| Formula | Space group | Method | Result |
|---|---|---|---|
| La2Ir3AuAs4 | P-4m2, #115 | DFT-r2SCAN | electronic density of states at the Fermi level N(EF) 0.48 per eV per atom |
| Rb2SrNiF6 | Fm-3m, #225 | r2SCAN+U | DOS effective mass md* of the conduction band 43 m₀; conduction band effective density of states Nc at 300 K 7.2e+21 per cm³; spacing of the two lowest conduction bands in the spin channel of the CBM 0.00 eV; hole eff. mass 44 m₀; mh* (DOS) 39 m₀; effective density of states at the valence band edge at 300 K 6.1e+21 per cm³ |
| ScZnSi | P6_3/mmc, #194 | DFT-r2SCAN | electronic density of states at the Fermi level N(EF) 0.18 per eV per atom |
| Ti3Rh2Sn3 | P-62m, #189 | DFT-r2SCAN | bulk elastic modulus 133 GPa |
| La3Ga2AlO9 | P-3m1 | DFT-r2SCAN | m* of holes parallel to the (001) plane 1.7 m₀; c-axis hole effective mass 1.7 m₀ |
| FrRb2PtO4 | Immm, #71 | r2SCAN shifted to the HSE06 gap | n(0) 2.07; clamped-ion dielectric permittivity ε(∞) 4.31; n at 589 nm 2.40; long-wavelength birefringence 0.544; birefringence Δn at 589 nm 0.840; absorption threshold for vertical transitions at α = 1 μm⁻¹ 2.24 eV |
| PCl5 (phosphorus(V) chloride) | C2/m, #12 | r2SCAN+rVV10 | NN P–Cl separation 1.96 Å; closest Cl–Cl contact distance 3.11 Å |
| CsAgCo2Cl8 | P1, #1 | r2SCAN+U+rVV10 | NN Co–Cl separation 2.18 Å; NN Ag–Cl separation 2.62 Å; NN Cs–Cl separation 3.62 Å |